Computed values

Q: What does DD-RSH-CAM give for Ag_Sb in rhombohedral antimony tritelluride?
A: The Ag–Te nearest-neighbour bond length for charge -2 is 2.87 Å and the distance of the Ag atom from the lattice site, charge -2 is 0.33 Å.